{"formula": "monoclinic hafnium oxide", "sg": "P21/c", "case": "F_{i}-Si_{Hf}, charge -1", "xc": "r²SCAN", "remark": "such values missed their lab check", "initial-state chemical shift of the oxygen 1s binding energy, referenced to the perfect lattice, for the atom with the higher value of 2 distinct kinds lying 3.7 Å from the centre of the defect [eV]": 0.00, "initial-state O 1s BE shift vs. pristine bulk (one atom, 4.4 Å from defect center) [eV]": -0.54}
{"formula": "α-quartz silica", "case": "F_{i}-S_{O}, charge -1", "xc": "r²SCAN", "remark": "such values missed their lab check", "initial-state O 1s BE shift vs. pristine bulk (one atom, 4.3 Å from defect center) [eV]": -0.77, "initial-state O 1s BE shift vs. pristine bulk (one atom, 4.8 Å from defect center) [eV]": -0.72}
{"formula": "ordered Hf0.5Zr0.5O2", "sg": "Pc", "case": "C_{O} defect, polar orthorhombic phase, Hf and Zr in alternate (001) planes, charge +2, on the O site with 2 Hf at 2.12 to 2.24 Å and 2 Zr at 2.15 to 2.26 Å", "xc": "r²SCAN", "remark": "such values missed their lab check", "initial-state O 1s BE shift vs. pristine bulk (one atom, 3.0 Å from defect center) [eV]": 0.59, "initial-state O 1s BE shift vs. pristine bulk (one atom, 3.1 Å from defect center) [eV]": 0.23, "initial-state O 1s BE shift vs. pristine bulk (one atom, 3.5 Å from defect center) [eV]": 0.40, "initial-state O 1s BE shift vs. pristine bulk (one atom, 3.8 Å from defect center) [eV]": 0.22, "initial-state O 1s BE shift vs. pristine bulk (one atom, 4.9 Å from defect center) [eV]": 0.46}
{"formula": "baddeleyite (zirconia)", "case": "vanadium substitutional on zirconium, charge +1", "xc": "r²SCAN", "remark": "such values missed their lab check", "initial-state O 1s BE shift vs. pristine bulk (one atom, 1.7 Å from defect center) [eV]": 1.55, "initial-state O 1s BE shift vs. pristine bulk (one atom, 1.8 Å from defect center) [eV]": 1.20, "initial-state O 1s BE shift vs. pristine bulk (one atom, 1.9 Å from defect center) [eV]": 0.64, "initial-state ΔEB(O 1s), defective minus perfect crystal, for a single atom 2.0 Å from the defect centre (lower signed value of 2 site types there) [eV]": 0.31, "initial-state chemical shift of the oxygen 1s binding energy, referenced to the perfect lattice, for the atom with the higher value of 2 distinct kinds lying 2.0 Å from the centre of the defect [eV]": 0.63, "initial-state O 1s BE shift vs. pristine bulk (one atom, 2.3 Å from defect center) [eV]": -0.03}